Computed values

compound	space group	case	theory	remark	result
BaCa2F6 (010) surface	Immm	d_slab = 11.7 Å	PBE	-	γ_surf 0.79 J m-2
SnSiO4	C222_1	-	MACE-MPA-0+D3(BJ) (machine-learned potential)	-	B0 9 GPa
Sr2CN2Cl2 (100) surface	C2/m	d_slab = 9.5 Å	revPBE	-	valence band maximum below the vacuum level 4.45 eV
MnP-type PtSi (100) surface	-	d_slab = 11.3 Å	PBE	-	γ_surf 1.45 J m-2
Cd3Hg2STe4	Cm	-	PBEsol	-	heat of formation -0.29 eV atom⁻¹
MgTe	Cmc2_1	with +1.5% equibiaxial strain applied parallel to (10-10)	PBE	-	unit-cell parameter a 4.676 angstrom; unit-cell parameter b 7.865 angstrom; cell length c 7.611 angstrom
KSnAs	-	(10-10)-oriented slab, approx. thickness 7 Å, Sb instead of the outermost As	PBE0@PBE	-	CBM depth below vacuum 2.56 eV
Ba3HfSn2O9	P4/mmm	H_i[0] center, 30-atom cell, μi = μi(pure element)	PBE	doubtful: it includes the strain energy of another functional's geometry	formation energy E_f 1.66 eV